Computed values

crystal  symmetry  system  theory  remark  result
amorphous 1:3:6 indium-gallium-zinc oxide  -  O atom (bonded to 4 Zn; 2.83 Å from the defect) at interstitial H (charge -1; as H on metal; nearest metals In at 1.8 Å, Zn at 1.9 Å, Zn at 2.5 Å, Zn at 3.0 Å and Zn at 3.0 Å)  r2SCAN  such values missed their lab check; a learned potential made the glass; usually not the lowest form at this charge  ¹⁷O quadrupolar coupling constant C_Q -1.43 MHz; EFG asymmetry parameter η 0.42
S vacancy decorated with 2 H atoms in the interfacial region of amorphous SiO$_2$ on monolayer MoS$_2$  -  1.5 Å into the monolayer MoS2 from interface 1  r2SCAN+rVV10  one site in one model; one charge is only metastable; includes a wider rearrangement of the stack; the same calculation in HSE06 missed its lab check  ε(-1/-2) − E$_{VBM}$ (monolayer MoS$_2$) 2.34 eV
non-crystalline HfO$_2$ carrying 6.7 OH per nm² of surface  -  C atom (in a molecule with no bond to the surface; bonded to H, N and C; one of 2 alike) of intact adsorbed pyrrole, coverage 0.84 per nm²  PBEsol ΔSCF on r2SCAN+rVV10 geometries  its lab check passed, but had no case like this; one small patch, and a learned potential made the glass  C 1s core-level binding energy (CLBE, from the surface's pre-adsorption vacuum level, aligned to one measured peak) 289.87 eV
RuO$_4$ on a free-standing WS$_2$ monolayer  -  coverage 0.72 per nm², intact  r2SCAN+rVV10  -  shortest adsorbate-surface Ru(ads)···S(surf) contact (non-bonded) 3.79 Å; largest change in Ru-O bond length on adsorption 0.004 Å
α-cristobalite SiO2(101) with 4.9 single silanols per nm²  -  band of the O-H stretch of weakly hydrogen-bonded OH bonded to Si (the lower in wavenumber of 2 such; 2 modes per cell) at the reacting site before the step O-H* + SiMe3(NC4H8) → O-SiMe2(NC4H8)* + CH4, 1.6 nm² cell  PBEsol  -  mean bond distance of the stretching bonds 0.985 Å
wurtzite AlN  P6$_3$mc, no. 186  scandium–vacancy complex (ScAl–VAl), net spin 1 μB at charge -2 and 0 μB at charge -3, in a metastable form at charge -2  DD-r2SCAN  such values missed their lab check  full width at half maximum of the emission band at 0 K for electron capture at charge -2 0.55 eV; free-to-bound emission linewidth at 0 K (hole capture in charge state -3) 0.50 eV
4-layer stack of H-MoTe2 in AbA BcB CaC BcB stacking  -  sites lettered from the bottom, anions in capitals  rev-vdW-DF2  not checked against measurements; sensitive to the choice of valence shells  layer-layer binding energy per vdW interface 22.79 meV/Å²
the reaction HI* → H* + I* on Ru(0001) precovered with 6.9 Cl per nm²  -  1.02 nm² cell  r2SCAN+rVV10//rev-vdW-DF2  not checked against measurements  reaction energy with each species adsorbed separately -1.36 eV
HfZrO$_4$  Pc, no. 7  aluminum–tungsten complex (AlHf–WHf), an ordered alloy, in its lowest form at each charge  r2SCAN  not checked against measurements  donor level (+/0) above E$_v$ 2.73 eV; linear pressure coefficient of ε(+1/0) − E$_{VBM}$ 5 meV/GPa; shift per unit pressure of the (+1/0) trap depth measured from the conduction band edge, E$_C$ − E$_T$ 8 meV/GPa
the aqueous cleavage of the Ge-Ge bond of GeH(GeH3)(OH)-GeH3 (a cluster model of germanium) by HF2⁻ with NH4⁺  -  3 further explicit waters, etchant at 1 mol/L, its parts already together, direct path with no adduct  r2SCAN-D4/SMD//B3LYP-D4  this method missed its lab check; a lower path may exist; ωB97M-V's barriers for Ge and SiGe are far above those from measured etch rates  ΔG‡ at 25 °C (maximum rise in G from the reactants or any prior minimum) 132.9 kJ mol⁻¹; log10 k (Eyring, per bond, k in s⁻¹, 25 °C, 1 M preassociated etchant) -10.5
4H-SiC  P6$_3$mc, no. 186  sulfur replacing carbon (SC), 4H polytype, charge +1, spin 1/2, on the hexagonal site of C, about Cs symmetry, nucleus: Si with 4 C at 1.88 to 1.89 Å, 2.71 Å from the atom with the most spin, mean of 2 alike  r2SCAN on HSE06 geometries  -  Voronoi spin population of the atom 0.053 electrons
Mo  Im$\bar{3}$m, no. 229  Si_Mo-C_i pair, 108-site supercell  r2SCAN  -  Si–C separation in the most stable configuration found 1.82 Å
free sheet of graphene  -  one impact of a neutral 15 eV Ar atom, incident along the normal, aimed at a point 0.1 Å from the highest C atom, on a line that passes 0.10 Å from C at the top and 1.36 Å from C at the top, slab at 0 K, at the moment of the greatest force on the projectile  PBEsol on r2SCAN geometries  not checked against measurements; one trajectory, not a mean  potential energy with respect to the substrate at rest and the projectile at infinite separation 7.78 eV
gallium zinc oxide (amorphous, 1 Ga per 5 Zn)  -  O atom (neighbours Ga at 1.83 Å (which has 4 O), Zn at 1.93 Å (4 O), Zn at 1.94 Å (4 O)), defect-free, quenched sample 2, 1 eV broadening, energy scale calibrated to ZnO's measured peak  r2SCAN with half a core hole  not checked against measurements; a learned potential made the glass  O K-edge XANES peak height (absolute cross section, peak 1 of 4) 1.07 Mb; O K-edge XANES peak height (absolute cross section, 2nd of 4 peaks) 1.02 Mb; O K-edge XANES peak cross-section (peak 3 of 4) 0.60 Mb; maximum cross-section of the 4th of 4 peaks in the O K-edge absorption spectrum 0.63 Mb
amorphous Si$_3$N$_4$ slab bearing 4.3 NH$_2$ and 4.3 NH per square nanometer of surface  -  band of the Si-N stretch of NH2 bonded to Si (the lower in wavenumber of 2 such; 2 modes per cell) at the reacting site after the step N-H* + SiMe3(NMe2) → N-SiMe3* + HNMe2, 1.2 nm² cell  PBEsol  one small patch, and a learned potential made the glass; the product may have lower forms  mean bond distance of the stretching bonds 1.749 Å
indium zinc oxide (amorphous, 2 In per 1 Zn)  -  O atom (bonded to 3 In and 1 Zn; 2.67 Å from the defect) at an O vacancy with one H 2.5 Å away (charge -1; as H on metal; the missing O was bonded to 4 In; the metals nearest to the vacant site are In at 1.6 Å, In at 1.9 Å, In at 2.4 Å, In at 2.6 Å and Zn at 3.6 Å)  r2SCAN  such values missed their lab check; a learned potential made the glass; it may ionize in a larger cell; metals trap two of the electrons, and in HSE06 such forms are almost never as stable as charge +1; the sign means little, as η is near 1  ¹⁷O quadrupolar coupling constant C_Q -1.70 MHz; EFG asymmetry parameter η 0.95